DFT results

At the rev-vdW-DF2 level, an adatom of Sn on free-standing monolayer 2H-MoS2 (remark: not checked against measurements) shows a binding energy of the free neutral atom to the sheet (positive if bound) of 1.22 eV.

According to rev-vdW-DF2, N adsorbed on free-standing single-layer 2H-WS2 (remark: the same atoms are lower as another defect; not checked against measurements) has a binding energy of the free neutral atom to the sheet (positive if bound) of 1.26 eV.

At the HSE06 level, an adatom of O on free-standing monolayer WSe2 (2H) under 2% biaxial compression (remark: the same atoms are lower as another defect; not checked against measurements) shows a binding energy of the free neutral atom to the sheet (positive if bound) of 2.00 eV.